Computed values

| compound | symmetry | system | functional | remark | result | expt. |
|---|---|---|---|---|---|---|
| (010) HfTiSi4 surface | #38 | 7.2 Å thin film | AM05 | - | density of states N(E) averaged over approximately EF ± 0.2 eV 0.641 states/eV per atom | - |
| ZrAs2 | #62 | - | optB88-vdW | - | density of states N(E) averaged over approximately EF ± 0.4 eV 0.185 states/eV per atom | - |
| TiTaGe2 | #38 | - | DFT-LDA | - | computed band gap 0.00 eV | - |
| NaLaZr2O6 | #44 | - | DFT-LDA | doubtful: it includes the strain energy of another functional's geometry | ΔHf -3.52 eV/atom | - |
| tetragonal PbVO3 | - | H_O (1-fold site), site fraction 1/18 | r2SCAN meta-GGA | - | net magnetic moment of the simulation cell (spin only) 1 μ_B; maximum local spin moment 1.749 μ_B | - |
| YAl2N3 | #11 | - | r2SCAN meta-GGA | - | mean atomic volume 10.8 A^3/atom | - |
| beta-InSe | - | 2D sheet, 1 ML | PBE+D3(BJ) | - | mean NN distance 2.660 Å; height difference Δz between the highest and lowest atoms 5.389 Å; unit cell dimension a 4.021 Å | - |
| (111) fluorite-type LuH2 surface | #225 | 11.6 Å thin film | PBE+D3 | - | density of states N(E) averaged over approximately EF ± 0.2 eV 0.206 states/eV per atom | - |
| Co3Ni | P4/mmm | (110) surface, 5.2 Å film | MEAM (force field) | - | E_surf 2.04 J m⁻² | - |
| (001) beta-RuP4 surface | #2 | 18.8 Å thin film | HSE06@PBE | - | IP 5.50 eV | - |
| (100) IrNiGe2 surface | #31 | 5.4 Å thin film | DFT (PBE) | doubtful: it includes the strain energy of another functional's geometry | E_surf 1.55 J m⁻² | - |
| AuAg | P-6m2 | (11-20) surface, 10.1 Å film | DFT (PBE) | - | work function φ 4.54 eV | - |
| (11-20) HfTiN2 surface | #187 | 9.2 Å thin film | DFT (PBE) | - | mean NN distance 2.095 Å; slab thickness between the outermost nuclei 7.665 Å; shortest interatomic contact 1.961 Å | - |
| (11-20) InGaAsSb surface | #156 | 6.5 Å thin film | DFT (PBEsol) | - | mean NN distance 2.536 Å; slab thickness between the outermost nuclei 4.832 Å; shortest interatomic contact 2.412 Å | - |
| Zn4Te2SSe | Amm2 | - | PBE+D3 | doubtful: it includes the strain energy of another functional's geometry | mixing enthalpy with respect to Amm2 Zn4S3Se and Amm2 Zn4Te3Se 30.28 meV atom⁻¹ | - |
| ZnGaAlO4 | Imma | In substituting for Zn, 1 in 4 | AM05 | doubtful: it includes the strain energy of another functional's geometry | energy of substitution 2.21 eV | - |
| Ti2CN | #166 | W_Ti (next to 6 N), with 25% tungsten | DFT (PBEsol) | - | density of states N(E) averaged over approximately EF ± 0.4 eV 0.329 states/eV per atom | - |
| MnSe | P-3m1 | neutral Mn vacancy, 36-atom cell | DFT-LDA | doubtful: the moment doesn't fit the electron count, so bands are partly filled on this k-mesh | net magnetic moment of the simulation cell (spin only) 4.507 μ_B; maximum local spin moment 4.214 μ_B | - |
| (001) Mo surface | - | 7.8 Å thin film | PW91 | doubtful: it includes the strain energy of another functional's geometry | E_surf 3.30 J m⁻² | Mo (Im-3m): mean surface energy = 1.96 J/m² (solid-vapor, at the melting point) |
| IrSn2 | Fm-3m | - | DFT (PBE) | - | density of states N(E) averaged over approximately EF ± 0.4 eV 0.446 states/eV per atom | - |
| TcO2 | P21/c | - | DFT (PBEsol) | - | shortest interatomic contact 1.920 Å | - |
| Li2AgCd | #216 | - | PET-OMAD-S (machine-learned potential) | - | bulk modulus 48 GPa | - |
| BiSbTe3 | #160 | 2D sheet, 2L | r²SCAN+rVV10 | doubtful | EA 4.36 eV | - |
| (010) HfPtSi surface | #62 | 3.9 Å thin film | DFT (PBEsol) | - | E_surf 2.31 J m⁻² | - |